When ZnNiLa (space group Pnma) is calculated with r2SCAN, the absorption of a small sphere in water (400 to 700 nm) is 15 μm²/μm³ and the absorption of a small sphere in water (700 to 1350 nm) is 5.2 μm²/μm³.
We ran r2SCAN on Zr2TiN3 (space group Immm) and found that its absorption of a small sphere in water (400 to 700 nm) is 54 μm²/μm³ and its absorption of a small sphere in water (700 to 1350 nm) is 1.5 μm²/μm³.